crystal  symmetry  method  remark  density of states within about 0.2 eV of the Fermi energy [states/eV per atom]
Hg3Sb2  Pn-3m  AM05  doubtful  0.466